Calculated properties

Crystal & Space group & Theory & E_form [eV per atom] \\
\hline
HfTiSi4 & Amm2 & r2SCAN meta-GGA & -0.55 \\